SiO₂(101) surface (α-cristobalite) bearing 4.9 OH/nm² as single silanols, reaction O-H* + CoCl2(tmeda) → O-CoCl(tmeda)* + HCl (first ligand exchange; tmeda = tetramethylethylenediamine), 1.63 nm² cell / ωB97M-V//r2SCAN+rVV10 (remark: r2SCAN+rVV10 missed its lab check on barriers; the saddle may be that of another motion) / activation barrier (from the adsorbed state): 1.15 eV / transition-state energy (relative to the separated reactants): -0.16 eV / reverse barrier (from the adsorbed products): 0.07 eV / overall barrier (largest rise from any state to a later one, desorption included): 1.19 eV
(111) surface of silicon with one Cl atop every top-layer Si atom, etch step F2(g) → F (on its neighbour Si) + F (on the site's own Si), with the surface's Si-Si and Si-Si (the named bond) parted, and Si-Cl formed (the first reaction of F2 near the Si-Si back bond of (*Si)2SiCl2; once the site has reacted with 1 Cl2), 1.15 nm² cell / RPBE//r2SCAN+rVV10 (remark: r2SCAN+rVV10 missed its lab check on barriers; a structure isn't fully relaxed; an adsorbed atom starts beneath the surface; another bond may react more easily; includes the strain of a crowded layer) / activation barrier (from the adsorbed state): 0.73 eV / transition-state energy (relative to the separated reactants): 0.81 eV / reverse barrier: 7.54 eV / overall barrier (largest rise from any state to a later one): 0.81 eV
(-111) surface of monoclinic HfO₂, hydroxylated with 2.3 terminal and 2.3 bridging OH per nm², reaction OH* + H2O2 → OOH* + H2O (surface group's replacement), 1.31 nm² cell / RPBE//r2SCAN+rVV10 (remark: not checked against measurements; the barrier may be largely the molecule's release from another site; the reference surface relaxed to a lower form; the surface rearranged as it relaxed) / activation barrier (from the adsorbed state): 0.26 eV / transition-state energy (relative to the separated reactants): -0.49 eV / reverse barrier (from the adsorbed products): -0.08 eV / overall barrier (largest rise from any state to a later one, desorption included): 0.88 eV
clean alpha-Al₂O₃ (1-102), etch step CH3F(g) → CH3 (on 1 O) + F (on 1 Al) (CH3F breaking its C-F bond), 1.22 nm² cell / rev-vdW-DF2//r2SCAN+rVV10 (remark: not checked against measurements) / activation barrier (from the adsorbed state): 1.54 eV / transition-state energy (relative to the separated reactants): 0.77 eV / reverse barrier: 2.32 eV